Simulation summary

1. SrCa2Ag9 (C2/m), neutral Ca self-interstitial, 36-atom supercell, referenced to the pure elements: PBEsol formation energy E_f 1.71 eV
2. Ba2CN2Br2 (C2/m), neutral Ba vacancy, 28-atom supercell, referenced to the pure elements: PBEsol formation energy E_f 7.96 eV
3. InGaAl2N4 (Pm), neutral N vacancy (site 3 of 8), 32-atom supercell, referenced to the pure elements: HSE06 (remark: doubtful: it includes the strain energy of another functional's geometry) formation energy E_f 4.70 eV
4. Fe4Ni3 (P-1), neutral Fe vacancy (site 1 of 5), 28-site supercell, μ_Fe at the Fe-rich limit: PET-OMat-S (machine-learned potential) formation energy E_f 1.45 eV
5. TiSi2NbC4 (P3m1), neutral C vacancy (next to 3 Si and 1 Ti), 32-atom cell, from the pure elements: PET-MAD-S 1.6 (machine-learned potential) formation energy E_f 2.54 eV
6. Ga5Al3As2Sb6 (Pm), neutral Sb on the Ga site (site 5 of 5), 32-atom supercell, referenced to the pure elements: PET-OMat-S+D3(BJ) (machine-learned potential) formation energy E_f 1.43 eV
7. Y4Ni2InSn4 (P-1), neutral Sn vacancy (3-fold site), 33-atom supercell, referenced to the pure elements: HSE06 (remark: doubtful: it includes the strain energy of another functional's geometry) formation energy E_f 3.23 eV
8. RhPt2Zn (Cmmm), neutral Zn vacancy, 32-atom cell, from the pure elements: MACE-MPA-0 (machine-learned potential) formation energy E_f 1.79 eV
9. V5Mn6Al (Immm), neutral vanadium vacancy (site 1 of 3), 24-atom supercell, referenced to the pure elements: PBEsol (remark: doubtful) formation energy E_f 4.02 eV
10. Mg14MnBi (P-6m2), neutral Mn on the Mg site (next to 12 Mg), 32-atom supercell, referenced to the pure elements: PBEsol formation energy E_f 0.94 eV
11. Pt7Ni5 (P2/m), neutral Ni on the Pt site (next to 7 Ni and 5 Pt), 24-site supercell, μ_Pt at the Pt-rich limit: HSE06 (remark: doubtful: it includes the strain energy of another functional's geometry) formation energy E_f 0.59 eV
12. InGaAl3As5 (Cm), neutral As vacancy (site 4 of 5), 30-atom supercell, referenced to the pure elements: r²SCAN+rVV10 (remark: doubtful: it includes the strain energy of another functional's geometry) formation energy E_f 4.03 eV
13. LaPd6Te2 (Cm), neutral Pd-on-Te antisite (5-fold site), 36-atom cell, from the pure elements: PBEsol formation energy E_f 2.56 eV
14. Sc4MoAl3 (I4/mmm), neutral Sc vacancy, 32-atom cell, from the pure elements: rVV10 (remark: doubtful: it includes the strain energy of another functional's geometry) formation energy E_f 2.79 eV
15. PtS2 (Fd-3m), neutral S vacancy, 24-site supercell, μ_S at the S-rich limit: PET-OMat-S (machine-learned potential) formation energy E_f 1.80 eV
16. La2Rh3Au (R-3m), neutral Rh vacancy, 24-atom cell, from the pure elements: OFR2 (remark: doubtful: it includes the strain energy of another functional's geometry) formation energy E_f 1.91 eV